DFT results

Cs1 O4 Os1 Rb1 (I-4)
functional: DFT (LDA)
remark: doubtful: it includes the strain energy of another functional's geometry
energy of mixing from Rb2OsO4 and Cs2OsO4 in the I-42m structure: 0.257 meV/atom